Calculated properties

Pt₃S₂SeOTe₂ in Cm, No. 8 was studied in DFT (r2SCAN) (remark: doubtful: it relaxed to a cell whose proportions differ from the given one's by over 8%), where its shear modulus (VRH average) equals 21.11 GPa, its E_Hill equals 52.07 GPa, its frequency of the highest optical mode at Γ in the computed cell equals 399.0 1/cm, its VRH Poisson's ratio equals 0.233, its vL (polycrystal) equals 2.675 km/s and its transverse acoustic velocity vT in polycrystalline form equals 1.578 km/s.
Within TPSS, MgTi₂O₄ in Cmcm, No. 63 is found to have an average DOS within approximately ±0.4 eV of the Fermi level of 0.416 states/eV per atom.
CaTi₂Cu₃ in P4/mmm, No. 123 was studied in DFT-PBEsol, where its average DOS within approximately ±0.2 eV of the Fermi level equals 1.038 states/eV per atom, its near-EF spin polarization equals 14.73 %, its shear modulus (VRH average) equals 33.03 GPa, its E_Hill equals 88.74 GPa, its C11 equals 113.4 GPa and its C12 equals 85.53 GPa.
Within DD-r2SCANH, BaSrSn₂Te₄ in P2/m, No. 10 is found to have a computed lowest direct band-gap energy E_dir of 1.853 eV.